DFT results

When InSc₃O₆ in R3, no. 146 (-1% (0001) biaxial strain) is calculated with PBE, the atomic volume is 12.2 Å³ per atom. When Zn₃S₂Se in Cc, no. 9 is calculated with LDA, the lattice parameter a is 6.581 Å, the cell parameter along the b axis is 11.40 Å, the c-axis lattice parameter is 6.578 Å, the crystal density is 4.841 g/cm^3, the ⟨d_NN⟩ is 2.305 Å and the lattice angle β of the conventional cell is 109.4 deg. We ran PBE on KNa₂PS₄ in I-42m, no. 121 and found that its elastic Debye temperature θ_D is 247.2 K. We ran r2SCAN on Heusler Ru₂HfSn and found that its atomic volume is 16.4 Å³ per atom.